{"compound": "ordered AgGa₀.₅Al₀.₅O₂", "space_group": "I4̄, tetragonal", "method": "SevenNet-0 (machine-learned potential)", "remark": "doubtful: the cell is unstable against strain in DFT", "single-crystal elastic constant C44 [GPa]": 18.82, "VRH Poisson's ratio": 0.413, "longitudinal sound speed in the polycrystalline material [km s⁻¹]": 4.780, "v_t (polycrystal) [km s⁻¹]": 1.839, "elastic Debye temperature θ_D [K]": 260.3}
{"compound": "ordered Ta₁.₅Nb₀.₅W", "space_group": "P4/mmm, tetragonal", "method": "SevenNet-0 (machine-learned potential)", "single-crystal elastic constant C44 [GPa]": 34.29, "VRH Poisson's ratio": 0.425, "longitudinal sound speed in the polycrystalline material [km s⁻¹]": 4.253, "v_t (polycrystal) [km s⁻¹]": 1.535, "elastic Debye temperature θ_D [K]": 200.4}
{"compound": "SrMg6In2", "space_group": "P4/mmm", "method": "PET-OMat-S (machine-learned potential)", "single-crystal elastic constant C44 [GPa]": 21.89, "maximum phonon frequency at Γ (simulation cell) [cm⁻¹]": 230.8, "VRH Poisson's ratio": 0.310, "longitudinal sound speed in the polycrystalline material [km s⁻¹]": 4.024, "v_t (polycrystal) [km s⁻¹]": 2.112, "elastic Debye temperature θ_D [K]": 236.7}
{"compound": "ordered Ba₀.₅Sr₀.₅S₀.₅Te₀.₅", "space_group": "R3m, rhombohedral", "method": "PET-MAD-S 1.6 (machine-learned potential)", "single-crystal elastic constant C44 [GPa]": 31.58, "VRH Poisson's ratio": 0.248, "longitudinal sound speed in the polycrystalline material [km s⁻¹]": 3.967, "v_t (polycrystal) [km s⁻¹]": 2.298, "elastic Debye temperature θ_D [K]": 232.2}
{"compound": "ordered Ba₀.₅Sr₀.₅ZnSi₀.₇₅Ge₀.₂₅", "space_group": "I4mm, tetragonal", "method": "PET-OMAD-S (machine-learned potential)", "single-crystal elastic constant C44 [GPa]": 25.35, "VRH Poisson's ratio": 0.236, "longitudinal sound speed in the polycrystalline material [km s⁻¹]": 3.774, "v_t (polycrystal) [km s⁻¹]": 2.219, "elastic Debye temperature θ_D [K]": 255.1}
{"compound": "Cd₆SeTe₅", "space_group": "P4̄m2, tetragonal", "method": "Stillinger-Weber (force field)", "single-crystal elastic constant C44 [GPa]": 24.97, "VRH Poisson's ratio": 0.293, "longitudinal sound speed in the polycrystalline material [km s⁻¹]": 3.520, "v_t (polycrystal) [km s⁻¹]": 1.904, "elastic Debye temperature θ_D [K]": 197.5}
{"compound": "ZrSi₂Ge", "space_group": "I4/mmm, tetragonal", "method": "DFT-PBEsol", "single-crystal elastic constant C44 [GPa]": -14.49, "polarization-averaged intraband plasma energy [eV]": 6.361, "unscreened plasma energy in the basal plane [eV]": 6.621, "unscreened plasma frequency along c [eV]": 5.806, "direction-averaged ρλ [10⁻¹⁶ Ω m²]": 9.068, "in-plane ρλ product [10⁻¹⁶ Ω m²]": 8.790}
{"compound": "ordered NiGa₀.₅Al₀.₅", "space_group": "Fm3̄m, cubic", "method": "DFT-PBEsol", "single-crystal elastic constant C44 [GPa]": 116.0, "VRH Poisson's ratio": 0.342}
{"compound": "BaInGeH", "space_group": "P3m1, trigonal", "method": "SevenNet-0 (machine-learned potential)", "single-crystal elastic constant C44 [GPa]": 12.34, "VRH Poisson's ratio": 0.321, "longitudinal sound speed in the polycrystalline material [km s⁻¹]": 2.858, "v_t (polycrystal) [km s⁻¹]": 1.468, "elastic Debye temperature θ_D [K]": 167.2}
{"compound": "Hg3Cd5S5Se3", "space_group": "P3m1", "method": "PET-MAD-S 1.6 (machine-learned potential)", "single-crystal elastic constant C44 [GPa]": 12.34, "VRH Poisson's ratio": 0.379, "longitudinal sound speed in the polycrystalline material [km s⁻¹]": 3.483, "v_t (polycrystal) [km s⁻¹]": 1.537, "elastic Debye temperature θ_D [K]": 172.3}
{"compound": "MoPt₂Ni", "space_group": "P4/mmm, tetragonal", "method": "SevenNet-l3i5 (machine-learned potential)", "single-crystal elastic constant C44 [GPa]": 112.5, "VRH Poisson's ratio": 0.333, "longitudinal sound speed in the polycrystalline material [km s⁻¹]": 4.396, "v_t (polycrystal) [km s⁻¹]": 2.200, "elastic Debye temperature θ_D [K]": 301.7}
{"compound": "Rh₂NiAl", "space_group": "P4/mmm, tetragonal", "method": "MACE-MPA-0 (machine-learned potential)", "single-crystal elastic constant C44 [GPa]": 128.6, "VRH Poisson's ratio": 0.328, "longitudinal sound speed in the polycrystalline material [km s⁻¹]": 5.763, "v_t (polycrystal) [km s⁻¹]": 2.918, "elastic Debye temperature θ_D [K]": 413.6}
{"compound": "Ga₅Al₂As₄Sb₃", "space_group": "R3m, rhombohedral", "method": "SevenNet-0 (machine-learned potential)", "single-crystal elastic constant C44 [GPa]": 16.92, "VRH Poisson's ratio": 0.322, "empirically predicted hardness H_V [GPa]": 2.956, "longitudinal sound speed in the polycrystalline material [km s⁻¹]": 3.936, "v_t (polycrystal) [km s⁻¹]": 2.016, "elastic Debye temperature θ_D [K]": 226.1}
{"compound": "InSnCrF₆", "space_group": "P3, trigonal", "method": "rVV10", "single-crystal elastic constant C44 [GPa]": 13.53, "largest atomic spin magnetic moment [Bohr magnetons]": 2.492, "VRH Poisson's ratio": 0.275}
{"compound": "ordered Ba₀.₅Ca₀.₅SeO₃", "space_group": "R3̄, rhombohedral", "method": "SevenNet-0+D3(BJ) (machine-learned potential)", "single-crystal elastic constant C44 [GPa]": 21.12, "VRH Poisson's ratio": 0.317, "longitudinal sound speed in the polycrystalline material [km s⁻¹]": 4.372, "v_t (polycrystal) [km s⁻¹]": 2.261, "elastic Debye temperature θ_D [K]": 293.1}
{"compound": "Au₅In", "space_group": "R32, rhombohedral", "method": "PET-MAD-S 1.6 (machine-learned potential)", "single-crystal elastic constant C44 [GPa]": 19.38, "VRH Poisson's ratio": 0.416, "longitudinal sound speed in the polycrystalline material [km s⁻¹]": 2.797, "v_t (polycrystal) [km s⁻¹]": 1.063, "elastic Debye temperature θ_D [K]": 135.9}
{"compound": "CsGeO₆I", "space_group": "P312, trigonal", "method": "SevenNet-0 (machine-learned potential)", "single-crystal elastic constant C44 [GPa]": 9.57, "VRH Poisson's ratio": 0.288, "longitudinal sound speed in the polycrystalline material [km s⁻¹]": 3.872, "v_t (polycrystal) [km s⁻¹]": 2.111, "elastic Debye temperature θ_D [K]": 270.1}
{"compound": "Mg₂Pd", "space_group": "P3̄m1, trigonal", "method": "PET-OMat-S (machine-learned potential)", "single-crystal elastic constant C44 [GPa]": 22.81, "VRH Poisson's ratio": 0.332, "longitudinal sound speed in the polycrystalline material [km s⁻¹]": 4.438, "v_t (polycrystal) [km s⁻¹]": 2.226, "elastic Debye temperature θ_D [K]": 284.8}
{"compound": "PbCaF₄", "space_group": "P4/mmm, tetragonal", "method": "PET-MAD-S 1.6+D3(BJ) (machine-learned potential)", "single-crystal elastic constant C44 [GPa]": 25.65, "VRH Poisson's ratio": 0.328, "longitudinal sound speed in the polycrystalline material [km s⁻¹]": 4.511, "v_t (polycrystal) [km s⁻¹]": 2.282, "elastic Debye temperature θ_D [K]": 307.0}
{"compound": "Sn2Si3C4Ge", "space_group": "R3m", "method": "PET-OMAD-S (machine-learned potential)", "single-crystal elastic constant C44 [GPa]": 72.03, "VRH Poisson's ratio": 0.259, "empirically predicted hardness H_V [GPa]": 11.72, "longitudinal sound speed in the polycrystalline material [km s⁻¹]": 6.841, "v_t (polycrystal) [km s⁻¹]": 3.899, "elastic Debye temperature θ_D [K]": 530.5}
{"compound": "NaMnSe2", "space_group": "I-4m2", "method": "PET-OMat-S (machine-learned potential)", "single-crystal elastic constant C44 [GPa]": 3.56, "VRH Poisson's ratio": 0.418, "longitudinal sound speed in the polycrystalline material [km s⁻¹]": 3.116, "v_t (polycrystal) [km s⁻¹]": 1.167, "elastic Debye temperature θ_D [K]": 137.2}
{"compound": "PdZnSb₂", "space_group": "P3̄m1, trigonal", "method": "SevenNet-l3i5 (machine-learned potential)", "single-crystal elastic constant C44 [GPa]": 11.35, "VRH Poisson's ratio": 0.412, "longitudinal sound speed in the polycrystalline material [km s⁻¹]": 3.395, "v_t (polycrystal) [km s⁻¹]": 1.313, "elastic Debye temperature θ_D [K]": 158.0}
{"compound": "TiHf₂B₆", "space_group": "P6/mmm, hexagonal", "method": "PET-OMAD-S (machine-learned potential)", "single-crystal elastic constant C44 [GPa]": 226.5, "VRH Poisson's ratio": 0.141, "longitudinal sound speed in the polycrystalline material [km s⁻¹]": 7.495, "v_t (polycrystal) [km s⁻¹]": 4.845, "elastic Debye temperature θ_D [K]": 751.9}
{"compound": "BaSrPt", "space_group": "I4mm", "method": "PET-MAD-S 1.6 (machine-learned potential)", "single-crystal elastic constant C44 [GPa]": 7.52, "VRH Poisson's ratio": 0.284, "longitudinal sound speed in the polycrystalline material [km s⁻¹]": 2.620, "v_t (polycrystal) [km s⁻¹]": 1.438, "elastic Debye temperature θ_D [K]": 144.2}